First-principles data

Compound  System  Theory  Remark  Distance of closest approach (at 1 eV) [Å]  Distance of closest approach (at 3 eV) [Å]  Distance of closest approach (at 10 eV) [Å]  Distance of closest approach (at 30 eV) [Å]  Distance of closest approach (at 100 eV) [Å]
pair of neutral Rh and Os atoms in vacuum  head-on approach along the lowest potential curve found, at the stated c.m. energy  scalar-relativistic LDA  not checked against measurements; lacks spin-orbit coupling, which matters here  1.666  1.621  1.519  1.371  1.162